Simulation summary

formula & space group & case & method & remark & result \\
\hline
Y3Ni6Al2 & Im-3m, No. 229 & structure optimized with r2SCAN & r2SCAN + Boltzmann transport with a constant mean free path & not checked against measurements & transverse orbital magnetoresistance ratio averaged over three axes for field times mean free path of 100 T nm 4.0 %; transverse orbital magnetoresistance ratio averaged over three axes for field times mean free path of 1000 T nm 72 %; ordinary (orbital) longitudinal magnetoresistance averaged over three axes at a field–mean-free-path product of 100 T nm 2.4 %; ordinary (orbital) longitudinal magnetoresistance averaged over three axes at a field–mean-free-path product of 1000 T nm 32 % \\
zinc-blende Si0.5Ge0.5 & - & C_{Si}, an ordered alloy, charge 0, atom: Ge with 1 C at 2.10 Å and 3 Si at 2.44 to 2.45 Å, 2.1 Å from the defect & r2SCAN ΔSCF & such values missed their lab check; metastable, as the same atoms form a lower defect; one k-point can split like atoms by about 0.3 eV & Ge 2p XPS chemical shift relative to the defect-free host 0.34 eV; initial-state component of the germanium 2p XPS chemical shift, referenced to the defect-free host 0.27 eV; final-state contribution to the Ge 2p core-level shift relative to the perfect crystal 0.07 eV \\
TiN (100), bare & - & inhibitor layer of butylamine (bound by BuNH2 → C4H10N* + ½ H2), surface cell area 1.78 nm², 0.6 molecules nm⁻² & r2SCAN+rVV10 & - & mean nitrogen-titanium bond length to the surface 1.94 Å; average Bader charge on each molecule's largest adsorbed fragment -0.56 e; change in cell dipole moment relative to the uninhibited surface, positive with the positive end outward 0.02 e Å \\
amorphous indium gallium zinc oxide with an atomic ratio of In:Ga:Zn = 3:1:1 & - & O atom (bonded to 3 In; 3.45 Å from the defect) at an O vacancy (charge +2; the missing O was bonded to 4 In; nearest metals In at 2.3 Å, In at 2.4 Å, In at 2.5 Å, In at 2.6 Å and In at 3.6 Å) & LAK on r2SCAN geometries & such values missed their lab check; a learned potential made the glass & nuclear quadrupole coupling constant C_Q of ¹⁷O 4.03 MHz \\
gaseous SiMe2(NHMe)⁺ & - & singlet, cation of: dimethyl(methylamido)silicon & ωB97X-D3(BJ) & - & center-to-ligand Si-C separation 1.825 Å; d(Si–N) 1.647 Å; carbon–silicon–carbon angle 123 deg; smallest C–Si–N bond angle 118 deg; largest C–Si–N bond angle 119 deg \\
Br atom elimination from LaCl2Br upon gas-phase electron capture to leave the LaCl2⁻ anion & - & - & B2GP-PLYP-D3(BJ)//ωB97X-D3(BJ) & not checked against measurements & 0 K thermochemical threshold energy 3.39 eV \\
the gas-phase dissociation CF2⁺ → CF + F⁺ & - & - & ωB97M-V//ωB97X-D3(BJ) & not checked against measurements & fragmentation energy at 0 K 11.40 eV \\
a-InGaZnO4 obtained at a quenching rate of 270 K ps⁻¹ & - & H atom (of a hydroxyl; nearest O at 0.968 and 2.54 Å; its O has Zn at 2.01 Å (which has 4 O), Zn at 2.06 Å (4 O), In at 2.34 Å (6 O)) at interstitial H (charge -1; as a hydroxyl; nearest metals Zn at 2.6 Å, Zn at 2.7 Å, Zn at 2.8 Å, In at 2.9 Å and In at 3.3 Å) & r2SCAN meta-GGA & such values missed their lab check, which had only other elements; a learned potential made the glass; metals trap two of the electrons, and in HSE06 such forms are almost never as stable as charge +1; includes a lasting rearrangement of the glass & nuclear quadrupole coupling constant C_Q of ²H 0.292 MHz; electric-field-gradient (EFG) asymmetry η 0.04 \\